First-principles data

Compound & Space group & Theory & Volume [Å^3/atom] \\
\hline
Na2Ba4C12H7 & P-6m2 & r²SCAN+rVV10 & 14.1 \\
AsCaCr4LiMg4O24Si5 & C2, #5 & r²SCAN+U & 10.1 \\
Ag2SbSm5 & I4/mcm, #140 & r²SCAN+rVV10 & 27.7 \\
InLiMgS3 & Imm2, #44 & r²SCAN+rVV10 & 18.2 \\
CdBeSi2N4 & I-4 & HSE06 hybrid DFT & 10.0 \\
S3Si2 & P-31m, #162 & r²SCAN+rVV10 & 22.9 \\
B3O6Sb & R3, #146 & HSE06 hybrid DFT & 13.1 \\
Sc2Pt6B & Fm-3m & r2SCAN meta-GGA & 15.2 \\